First-principles data

crystal & symmetry & system & theory & remark & principal component of A(¹⁷⁷Hf) with the smallest absolute value [MHz] & ¹⁷⁷Hf HFC principal value Aii (second largest in magnitude) [MHz] & largest-magnitude principal value of the ¹⁷⁷Hf hyperfine tensor [MHz] \\
\hline
HfZrO4 & Pc & substitutional Fe on the Hf site, polar orthorhombic phase, Hf and Zr in alternate (001) planes, charge +2, spin 2, about C1 symmetry, nucleus: Hf with 7 O at 2.10 to 2.23 Å, 3.7 Å from the atom with the most spin & HSE06 & hardly checked against measurements for such a metal; a lower, rearranged state exists; the ground state is unsure; the isotropic part lacks core polarization & -2.65 & -2.71 & -2.93 \\
monoclinic HfO2 & P21/c & B on Hf's site, charge 0, spin 1/2, about C1 symmetry, nucleus: Hf with 7 O at 2.02 to 2.35 Å, 2.11 Å from the atom with the most spin & HSE06 & the isotropic part lacks core polarization & -31.5 & -33.8 & -35.4 \\